Simulation summary

| Compound | Symmetry | System | Functional | Remark | Formation energy [eV] |
|---|---|---|---|---|---|
| monoclinic TiVSi4 | C2/m | neutral v_Ti defect, supercell size: 36 atoms, reference: pure elements | r²SCAN | - | 2.17 |
| HfPt3S2Se6 | Cm | neutral Se-on-S antisite (next to 1 Hf and 2 Pt), 24-atom cell, from the pure elements | rVV10 | doubtful: it relaxed to a cell whose proportions differ from the given one's by over 8% | 0.35 |